Compound, Space group, Functional, Result
Hf3Sn, I4/mmm, r2SCAN, imaginary part of the interband dielectric function at 3 eV 15; imaginary part of the interband dielectric function at 5 eV 9.1
Sc6Sb3As2Se, C2/m, r2SCAN, imaginary part of the interband dielectric function at 0.5 eV 2.3; imaginary part of the interband dielectric function at 0.75 eV 6.6; imaginary part of the interband dielectric function at 1 eV 10; imaginary part of the interband dielectric function at 1.25 eV 11; imaginary part of the interband dielectric function at 1.5 eV 12; imaginary part of the interband dielectric function at 2 eV 12
Y2Sc2Ge2C, I4/mmm, r2SCAN, imaginary part of the interband dielectric function at 0.5 eV 21; imaginary part of the interband dielectric function at 0.75 eV 19; imaginary part of the interband dielectric function at 1 eV 21; imaginary part of the interband dielectric function at 1.25 eV 18; imaginary part of the interband dielectric function at 1.5 eV 16; imaginary part of the interband dielectric function at 2 eV 19
Ba2AuBi2, C2/m, r2SCAN+rVV10, imaginary part of the interband dielectric function at 0.5 eV 6.8; imaginary part of the interband dielectric function at 0.75 eV 6.0; imaginary part of the interband dielectric function at 1 eV 9.7; imaginary part of the interband dielectric function at 1.25 eV 12; imaginary part of the interband dielectric function at 1.5 eV 13; imaginary part of the interband dielectric function at 2 eV 16
V4InGaC2, P-6m2, r2SCAN, imaginary part of the interband dielectric function at 0.5 eV 33; imaginary part of the interband dielectric function at 0.75 eV 40; imaginary part of the interband dielectric function at 1 eV 24; imaginary part of the interband dielectric function at 1.25 eV 16; imaginary part of the interband dielectric function at 1.5 eV 16; imaginary part of the interband dielectric function at 2 eV 24
ordered Sr2.5Ca0.5Zn2, P4/mmm, r2SCAN, imaginary part of the interband dielectric function at 0.5 eV 68; imaginary part of the interband dielectric function at 0.75 eV 40; imaginary part of the interband dielectric function at 1 eV 23; imaginary part of the interband dielectric function at 1.25 eV 18; imaginary part of the interband dielectric function at 1.5 eV 11; imaginary part of the interband dielectric function at 2 eV 7.6
ScHfNi2Ga4, Amm2, r2SCAN, imaginary part of the interband dielectric function at 3 eV 14; imaginary part of the interband dielectric function at 5 eV 13
NbCuZnIn, Pmmm, r2SCAN, imaginary part of the interband dielectric function at 0.5 eV 24; imaginary part of the interband dielectric function at 0.75 eV 26; imaginary part of the interband dielectric function at 1 eV 22; imaginary part of the interband dielectric function at 1.25 eV 15; imaginary part of the interband dielectric function at 1.5 eV 14; imaginary part of the interband dielectric function at 2 eV 12
Pr3AlN, Pm-3m, r2SCAN+rVV10, imaginary part of the interband dielectric function at 0.5 eV 0.09; imaginary part of the interband dielectric function at 0.75 eV 7.0; imaginary part of the interband dielectric function at 1 eV 14; imaginary part of the interband dielectric function at 1.25 eV 20; imaginary part of the interband dielectric function at 1.5 eV 18; imaginary part of the interband dielectric function at 2 eV 33
Y5Au2Sb, I4/mcm, r2SCAN, imaginary part of the interband dielectric function at 3 eV 7.6; imaginary part of the interband dielectric function at 5 eV 6.9
Ta5Cu, Cmmm, r2SCAN, imaginary part of the interband dielectric function at 0.5 eV 113; imaginary part of the interband dielectric function at 0.75 eV 62; imaginary part of the interband dielectric function at 1 eV 44; imaginary part of the interband dielectric function at 1.25 eV 38; imaginary part of the interband dielectric function at 1.5 eV 30; imaginary part of the interband dielectric function at 2 eV 20
YHfSn, P4/nmm, r2SCAN, imaginary part of the interband dielectric function at 0.5 eV 38; imaginary part of the interband dielectric function at 0.75 eV 30; imaginary part of the interband dielectric function at 1 eV 18; imaginary part of the interband dielectric function at 1.25 eV 13; imaginary part of the interband dielectric function at 1.5 eV 18; imaginary part of the interband dielectric function at 2 eV 18